HSE06 predicts that RbK2Li3Cu3(PO4)3 (space group P1, no. 1) has a formation enthalpy of -1.98 eV/atom.
HSE06 gives Ba2AlTaO6 (space group P63mc, no. 186) a formation enthalpy of -3.08 eV/atom.
r2SCAN+rVV10 gives Cu4TiS4 (space group I-42m, no. 121) a formation enthalpy of -0.72 eV/atom.
r2SCAN+rVV10 gives Y6RuTe2 (space group P-62m, no. 189) a formation enthalpy of -0.83 eV/atom.
PBE0 predicts that Cs3YI6 (space group P21/c, no. 14) has a formation enthalpy of -1.72 eV/atom.
BEEF-vdW gives VS (space group Pnma) a formation enthalpy of -0.86 eV/atom. Experiment gives VS (phase not stated) a formation enthalpy of -188 kJ/mol, or -0.974 eV/atom (298 K).
r2SCAN gives ZnSiP2 (space group P-4m2) a formation enthalpy of -0.36 eV/atom. In experiments on ZnSiP2 (I-42d), the formation enthalpy is -123.9 kJ/mol.
HSE06+D3 predicts that TlBi4In6GaS18 (space group Pm, no. 6) has a formation enthalpy of -0.58 eV/atom.
r2SCAN predicts that MgTi4N5 (space group I4/m) has a formation enthalpy of -1.81 eV/atom.
r2SCAN gives Rh2O3 (space group R-3c, no. 167) a formation enthalpy of -0.89 eV/atom. Experiment gives Rh2O3 (phase not stated) a formation enthalpy of -383 kJ/mol, or -0.7939 eV/atom (298 K).
r2SCAN gives Ni20Sn3B6 (space group Fm-3m, no. 225) a formation enthalpy of -0.25 eV/atom.
r2SCAN+rVV10 predicts that Ba2PCl (space group R-3m, no. 166) has a formation enthalpy of -2.00 eV/atom.